First-principles data

| formula | symmetry | case | method | remark | result |
|---|---|---|---|---|---|
| cubic tin(IV) oxide | Pa-3, no. 205 | Si substitutional on O (Si_O), 12.5% Si-doped | hybrid DFT (HSE06) | - | average nearest-neighbor distance at the 3-coordinate dopant site 2.238 Å; per-atom volume change ΔV/V0 33.02 % |
| monoclinic diarsenic tritelluride | - | Zr substitutional on Te (Zr_Te) (site 1 of 3), 1 out of 18 | r2SCAN+rVV10 | - | average nearest-neighbor distance at the 3-coordinate dopant site 2.852 Å; per-atom volume change ΔV/V0 -2.531 % |
| RbGaBiH | P3m1, no. 156 | Te substitutional on Bi (Te_Bi), 25% Te-doped | DFT (r2SCAN) | doubtful: the k-mesh, or the interpolation on it, may be too coarse | average nearest-neighbor distance at the 3-coordinate dopant site 2.830 Å |
| WSTe | F-43m, no. 216 | As substitutional on S (As_S), 1 out of 16 | DFT (r2SCAN) | - | average nearest-neighbor distance at the 3-coordinate dopant site 2.500 Å |
| anticotunnite dilithium oxide | - | Ir substitutional on Li (Ir_Li) (3-fold site), 12.5% Ir-doped | DFT (r2SCAN) | - | average nearest-neighbor distance at the 3-coordinate dopant site 2.122 Å; per-atom volume change ΔV/V0 23.82 % |
| rhombohedral barium bismuth oxide | R-3, no. 148 | Zr substitutional on Ba (Zr_Ba), 1 out of 8 | DFT (r2SCAN) | - | average nearest-neighbor distance at the 3-coordinate dopant site 2.039 Å; per-atom volume change ΔV/V0 0.462 % |
| β-selenious anhydride | - | Sn substitutional on Se (Sn_Se) (site 1 of 2), 1 out of 16 | r2SCAN+D3(BJ) | - | average nearest-neighbor distance at the 3-coordinate dopant site 2.044 Å; per-atom volume change ΔV/V0 3.891 % |
| Ti₅V₃Al₂N₆ | P3m1, no. 156 | Bi substitutional on Ti (Bi_Ti) (site 2 of 5), 5% Bi-doped | DFT (r2SCAN) | doubtful: the result may have an error that comes from the set-up or the analysis | average nearest-neighbor distance at the 3-coordinate dopant site 2.696 Å |
| CuIn2S2Se2 | C2 | As substituting for Se, 1 in 10 | DFT (r2SCAN) | doubtful: a label or description may not fit the structure that was computed | average nearest-neighbor distance at the 3-coordinate dopant site 2.560 Å |
| Ge₂As₂Te₅ | P-3m1, no. 164 | Pt substitutional on Te (Pt_Te) (next to 3 As), 5% Pt-doped | r2SCAN+rVV10 | - | average nearest-neighbor distance at the 3-coordinate dopant site 2.548 Å; per-atom volume change ΔV/V0 -2.570 % |
| Zr3FeSi3 | C2/m | Ni substituting for Si (next to 3 Fe), 1 in 18 | DFT (PBEsol) | doubtful: the result may have an error that comes from the set-up or the analysis | average nearest-neighbor distance at the 3-coordinate dopant site 2.294 Å |
| V₅S₈ (pentavanadium octasulfide) | C2/m, no. 12 | Ga substitutional on S (Ga_S) (site 2 of 3), 12.5% Ga-doped | DFT (PBEsol) | doubtful: a label or description may not fit the structure that was computed | average nearest-neighbor distance at the 3-coordinate dopant site 2.833 Å |
| 1T-niobium(IV) sulfide | - | C substitutional on S (C_S), 2.78% C-doped | r2SCAN+rVV10 | - | average nearest-neighbor distance at the 3-coordinate dopant site 2.025 Å |
| Hf₄GaSnN₂ | P-6m2, no. 187 | Ta substitutional on Hf (Ta_Hf) (site 2 of 2), 1 out of 16 | DFT (r2SCAN) | doubtful | average nearest-neighbor distance at the 3-coordinate dopant site 2.204 Å |
| Y₄Ge₇ | P2₁, no. 4 | Sb substitutional on Ge (Sb_Ge) (site 2 of 7), 1 out of 28 | DFT (r2SCAN) | doubtful: the cells may differ in a second way, such as a distortion that only some of them made, so their differences needn't come from the stated change | average nearest-neighbor distance at the 3-coordinate dopant site 2.878 Å; per-atom volume change ΔV/V0 1.253 % |
| AgNb₃O₈ | Cm, no. 8 | P substitutional on O (P_O) (site 7 of 8), 1 out of 24 | DFT (PBEsol) | - | average nearest-neighbor distance at the 3-coordinate dopant site 2.408 Å; per-atom volume change ΔV/V0 1.099 % |
| α-BiSeO₃Cl | - | Al substitutional on Se (Al_Se), 1 out of 4 | hybrid DFT (HSE06) | - | average nearest-neighbor distance at the 3-coordinate dopant site 1.742 Å; per-atom volume change ΔV/V0 0.068 % |
| CsPbCO3F | P-6m2 | Ge substituting for C, 1 in 6 | hybrid DFT (HSE06) | doubtful: the cell's symmetry or starting geometry may have kept it from a lower structure | average nearest-neighbor distance at the 3-coordinate dopant site 1.681 Å; per-atom volume change ΔV/V0 3.617 % |
| Nb3WSeTe7 | Cm | Sb substituting for Se, 1 in 4 | rVV10 | - | average nearest-neighbor distance at the 3-coordinate dopant site 2.810 Å |